Computed values

| crystal | space group | method | theoretical lowest direct bandgap [eV] |
|---|---|---|---|
| Al4PAs3 | P3m1 | HISS | 2.981 |